Crystal	Symmetry	Case	Theory	Remark	Result	experimental value
IrO2	Pa-3	-	HSE	-	density of states within about 0.4 eV of the Fermi level 0.533 states/eV per atom	-
hexagonal titanium monoarsenide (TiAs)	P-6m2	-	WC	-	density of states within about 0.2 eV of the Fermi level 0.661 states/eV per atom; mean Fermi velocity 2.642 10⁵ m/s; spin polarisation near the Fermi level -6.36 %; largest spin moment on one atom 0.502 μB	-
rhombohedral calcium magnesium bismuth chloride (CaMgBiCl)	R-3m	-	PET-MAD-S 1.6+D3(BJ) (machine-learned potential)	-	elastic constant C44 27.94 GPa; Poisson's ratio (Hill average) 0.281	-
trigonal MoPt₂Au₂ intermetallic	P-3m1	-	r²SCAN	-	formation energy -0.1 eV per atom	-
orthorhombic germanium oxide (GeO₂)	Pna2₁	-	r²SCAN	without LO-TO splitting	highest zone-center phonon 951 cm⁻¹	GeO2 (rutile, P42/mnm): highest zone-centre phonon 870 cm⁻¹ (single crystal, B2g, Raman)
orthorhombic zinc lead tin telluride (ZnPb₂Sn₂Te₅)	Imm2	-	r²SCAN	-	volume 32 Å³ per atom	-
tetragonal scandium indium aluminum carbide (Sc₂InAlC)	P4/mmm	-	r²SCAN	-	density of states within about 0.2 eV of the Fermi level 0.156 states/eV per atom; Drude plasma energy (mean over directions) 2.274 eV; Drude plasma energy (in the basal plane) 2.268 eV; Drude plasma energy (along c) 2.284 eV; resistivity times mean free path, ρλ (mean over directions) 53.97 10⁻¹⁶ Ω m²; resistivity times mean free path, ρλ (in the basal plane) 56.39 10⁻¹⁶ Ω m²	-
tetragonal Sc₂FePd intermetallic	P4/mmm	-	HSE	-	lowest optical phonon at the zone centre (negative if imaginary) 147.1 cm⁻¹	-
tetragonal SnIn₂GeN₄	I-42m	-	SevenNet-l3i5 (machine-learned potential)	-	formation energy 0.2 eV per atom	-
orthorhombic Sn₂Pb₂CGe₃	Pmm2	-	MACE-MPA-0 (machine-learned potential)	-	volume 27 Å³ per atom	-
tetragonal strontium palladium hydride (Sr₂PdH₄)	I4/mmm	-	LDA	-	calculated smallest direct gap 1.296 eV	-
tetragonal Nb₅Mo₃ intermetallic	P4/mmm	P = 3 GPa	PET-OMat-S (machine-learned potential)	-	lowest optical phonon at the zone centre (negative if imaginary) 50.91 cm⁻¹	-
rhombohedral potassium antimony hexafluoride (KSbF₆)	R-3	-	GGA-PBEsol	-	bulk modulus 13 GPa	-
monoclinic YScGe₂O₇	C2	-2.4% equibiaxial strain in (001)	MACE-MPA-0 (machine-learned potential)	without LO-TO splitting	highest zone-center phonon 856 cm⁻¹	-
NbAsS	Immm	-3% uniaxial strain along [001]	HSE	-	density of states within about 0.2 eV of the Fermi level 0.212 states/eV per atom; energy relative to the unstrained cell -8.721 meV/atom; uniaxial stress, positive in tension 0.042 GPa	-
orthorhombic Ti₂W₂CN₃	Pmm2	-	r²SCAN	-	volume 10 Å³ per atom	-
triclinic CsRb₃H₄Se₄	P1	under uniaxial strain of -2% in the [100] direction	DD-RSH-CAM	-	calculated smallest direct gap 5.206 eV	-
cubic yttrium indium oxide (Y₃InO)	Pm-3m	-	GGA-PBEsol	-	Drude plasma energy (mean over directions) 3.914 eV; resistivity times mean free path, ρλ (mean over directions) 15.55 10⁻¹⁶ Ω m²; Poisson's ratio (Hill average) 0.254; longitudinal speed of sound in a polycrystal 5.054 km/s; transverse speed of sound in a polycrystal 2.904 km/s; elastic Debye temperature 347.9 K	-
orthorhombic magnesium gallium silicide (Mg₂GaSi)	Amm2	ε = -2.25% along [100], all other strain components zero	GGA-PBEsol	without LO-TO splitting	highest zone-center phonon 345 cm⁻¹	-
CdGe2ZnO4	Pm	-	LDA	doubtful: it relaxed to a cell whose proportions differ from the given one's by over 8%	formation energy -1.3 eV per atom	-
Sc2TiAl	Fm-3m	-	r²SCAN	doubtful	lowest optical phonon at the zone centre (negative if imaginary) 176.7 cm⁻¹	-
ZnCdGeSe4	I-4	-	GGA-PBEsol	-	volume 26 Å³ per atom	-
monoclinic InAlBP₃	Cm	lattice fixed to that of InAlBAs₃	r²SCAN+D3(BJ)-ATM	-	calculated band gap 0.9 eV	-
tetragonal LiSr₂AsO	P4/mmm	-	SevenNet-0+D3(BJ) (machine-learned potential)	-	volume 21 Å³ per atom	-